First-principles data

Formula & Space group & Case & Theory & Remark & Result \\
\hline
4H-SiC & - & $\mathrm{B_{C}}$-$\mathrm{As_{Si}}$ complex, ground-state structure at each charge state q & HSE06 & not checked against measurements & relaxation volume (charge 0) 6.7 Å³; slope of the formation energy with tensile biaxial strain in the (001) plane (charge 0) -172 meV/%; slope of the formation energy with tensile strain under uniaxial stress along [100] (charge 0, minimum over orientations) -71 meV/%; slope of the formation energy with tensile strain under uniaxial stress along [100] (charge 0, maximum over orientations) -66 meV/% \\
HfSiO4 & I41/amd & F on O's site next to Ti on Hf's site, in its lowest form at each charge & DD-r2SCAN & not checked against measurements & relaxation volume (charge 0) -0.9 Å³ \\
alpha-quartz SiO2 & P3221 & Sn on Si's site next to interstitial K, in its lowest form at each charge & r²SCAN & depends on the cell's size; not checked against measurements & relaxation volume (charge +1, Fermi level at the valence band top) 41.8 Å³; relaxation volume (charge +1, Fermi level at the conduction band bottom) 56.7 Å³; slope of the formation energy with tensile biaxial strain in the (001) plane (charge +1, Fermi level at the valence band top) -179 meV/%; slope of the formation energy with tensile strain under uniaxial stress along [100] (charge +1, Fermi level at the valence band top, minimum over orientations) -109 meV/%; slope of the formation energy with tensile strain under uniaxial stress along [100] (charge +1, Fermi level at the valence band top, maximum over orientations) -21 meV/% \\
Ni3Si & Pm-3m & I migration by the interstitial mechanism, at rest I takes a site of Si and pushes that atom out, at the highest saddle for diffusion in three dimensions, I next to 8 Ni and 2 Si, host Ni displaced off the lattice sites & r²SCAN & rough, from a coarse k-mesh & relaxation volume 36.6 Å³ \\
ZrN & Fm-3m, No. 225 & diffusion of interstitial O, highest saddle point for 3D diffusion, O coordinated by 4 Zr and 2 N, host N displaced from lattice sites & r²SCAN & rough, from a coarse k-mesh & relaxation volume 14.5 Å³ \\
wurtzite ZnO & P6$_3$mc, No. 186 & $\mathrm{Ta_{Zn}}$ defect, ground-state structure at each charge state q & r²SCAN & not checked against measurements & relaxation volume (charge +3, Fermi level at the valence band top) 19.7 Å³; relaxation volume (charge +3, Fermi level at the conduction band bottom) 24.7 Å³; slope of the formation energy with tensile biaxial strain in the (001) plane (charge +3, Fermi level at the valence band top) -277 meV/%; slope of the formation energy with tensile strain under uniaxial stress along [100] (charge +3, Fermi level at the valence band top) -73 meV/% \\
HfO$_2$ & Pca2$_1$, No. 29 & $\mathrm{Y_{Hf}}$-$\mathrm{Ta_{Hf}}$ complex, ground-state structure at each charge state q & HSE06 & not checked against measurements & relaxation volume (charge -1, Fermi level at the valence band top) 5.7 Å³; relaxation volume (charge -1, Fermi level at the conduction band bottom) 4.3 Å³ \\
zinc-blende CdTe & F-43m & vacancy of Te, in its lowest form at each charge & r²SCAN & not checked against measurements & relaxation volume (charge +2, Fermi level at the valence band top) 37.4 Å³; relaxation volume (charge +2, Fermi level at the conduction band bottom) 62.9 Å³; slope of the formation energy with tensile biaxial strain in the (001) plane (charge +2, Fermi level at the valence band top) -62 meV/%; slope of the formation energy with tensile strain under uniaxial stress along [110] (charge +2, Fermi level at the valence band top) -31 meV/% \\
baddeleyite (ZrO$_2$) & - & $\mathrm{N_{O}}$-$\mathrm{La_{Zr}}$ complex, ground-state structure at each charge state q & HSE06 & not checked against measurements & relaxation volume (charge 0) 14.9 Å³; slope of the formation energy with tensile biaxial strain in the (001) plane (charge 0) -230 meV/%; slope of the formation energy with tensile strain under uniaxial stress along [100] (charge 0) -39 meV/% \\
cubic Y2O3 & Ia-3 & Zr on Y's site next to interstitial O, in its lowest form at each charge & r²SCAN & not checked against measurements & relaxation volume (charge -1, Fermi level at the valence band top) 0.8 Å³; relaxation volume (charge -1, Fermi level at the conduction band bottom) -3.5 Å³; slope of the formation energy with tensile biaxial strain in the (001) plane (charge -1, Fermi level at the valence band top, minimum over orientations) -12 meV/%; slope of the formation energy with tensile biaxial strain in the (001) plane (charge -1, Fermi level at the valence band top, maximum over orientations) -5 meV/%; slope of the formation energy with tensile strain under uniaxial stress along [110] (charge -1, Fermi level at the valence band top, minimum over orientations) -26 meV/%; slope of the formation energy with tensile strain under uniaxial stress along [110] (charge -1, Fermi level at the valence band top, maximum over orientations) 21 meV/% \\
Mo$_3$Si & Pm-3n, No. 223 & diffusion of interstitial C, rate-limiting transition state for 3D diffusion, C with 4 Mo and 1 Si neighbors & r²SCAN & rough, from a coarse k-mesh & relaxation volume 9.8 Å³ \\
zinc-blende InP & F-43m & Pd on In's site, in its lowest form at each charge & DD-r2SCAN & the same atoms are lower as another defect; the spin is unsure & relaxation volume (charge +1, Fermi level at the valence band top) -12.1 Å³; relaxation volume (charge +1, Fermi level at the conduction band bottom) 1.9 Å³; slope of the formation energy with tensile biaxial strain in the (001) plane (charge +1, Fermi level at the valence band top, minimum over orientations) -11 meV/%; slope of the formation energy with tensile biaxial strain in the (001) plane (charge +1, Fermi level at the valence band top, maximum over orientations) 79 meV/%; slope of the formation energy with tensile strain under uniaxial stress along [110] (charge +1, Fermi level at the valence band top, minimum over orientations) -5 meV/%; slope of the formation energy with tensile strain under uniaxial stress along [110] (charge +1, Fermi level at the valence band top, maximum over orientations) 39 meV/% \\
hexagonal GaN & - & $\mathrm{Be_{i}}$-$\mathrm{Cd_{Ga}}$ complex, ground-state structure at each charge state q & r²SCAN & not checked against measurements & relaxation volume (charge +1, Fermi level at the valence band top) 14.7 Å³; relaxation volume (charge +1, Fermi level at the conduction band bottom) 20.5 Å³; slope of the formation energy with tensile biaxial strain in the (001) plane (charge +1, Fermi level at the valence band top) -260 meV/%; slope of the formation energy with tensile strain under uniaxial stress along [100] (charge +1, Fermi level at the valence band top, minimum over orientations) -99 meV/%; slope of the formation energy with tensile strain under uniaxial stress along [100] (charge +1, Fermi level at the valence band top, maximum over orientations) -66 meV/% \\
alpha-quartz GeO$_2$ & - & $\mathrm{Y_{Ge}}$-$\mathrm{Y_{Ge}}$ complex, ground-state structure at each charge state q & HSE06 & depends on the cell's size; not checked against measurements & relaxation volume (charge 0) 23.0 Å³; slope of the formation energy with tensile biaxial strain in the (001) plane (charge 0) -72 meV/%; slope of the formation energy with tensile strain under uniaxial stress along [100] (charge 0, minimum over orientations) -55 meV/%; slope of the formation energy with tensile strain under uniaxial stress along [100] (charge 0, maximum over orientations) 22 meV/% \\
C & Fd-3m, No. 227 & $\mathrm{Vac_{C}}$-$\mathrm{O_{C}}$ complex, ground-state structure at each charge state q & DD-r2SCAN & the spin is unsure & relaxation volume (charge -1, Fermi level at the valence band top) 2.3 Å³; relaxation volume (charge -1, Fermi level at the conduction band bottom) 1.4 Å³; slope of the formation energy with tensile biaxial strain in the (001) plane (charge -1, Fermi level at the valence band top, minimum over orientations) -166 meV/%; slope of the formation energy with tensile biaxial strain in the (001) plane (charge -1, Fermi level at the valence band top, maximum over orientations) -23 meV/%; slope of the formation energy with tensile strain under uniaxial stress along [110] (charge -1, Fermi level at the valence band top, minimum over orientations) -132 meV/%; slope of the formation energy with tensile strain under uniaxial stress along [110] (charge -1, Fermi level at the valence band top, maximum over orientations) 75 meV/% \\
ordered Hf$_{0.5}$Zr$_{0.5}$O$_2$ & Pc, No. 7 & $\mathrm{Ta_{Hf}}$-$\mathrm{La_{Zr}}$ complex, ordered alloy, ground-state structure in each charge state & r²SCAN & not checked against measurements & relaxation volume (charge 0) 10.4 Å³; slope of the formation energy with tensile biaxial strain in the (001) plane (charge 0) -191 meV/%; slope of the formation energy with tensile strain under uniaxial stress along [100] (charge 0) -54 meV/% \\
c-BN & - & $\mathrm{C_{N}}$-$\mathrm{Be_{B}}$ complex, ground-state structure at each charge state q & DD-r2SCAN & the pair may not be bound; not checked against measurements & relaxation volume (charge -2, Fermi level at the valence band top) 5.5 Å³; relaxation volume (charge -2, Fermi level at the conduction band bottom) 4.2 Å³; slope of the formation energy with tensile biaxial strain in the (001) plane (charge -2, Fermi level at the valence band top) -219 meV/%; slope of the formation energy with tensile strain under uniaxial stress along [110] (charge -2, Fermi level at the valence band top) -111 meV/% \\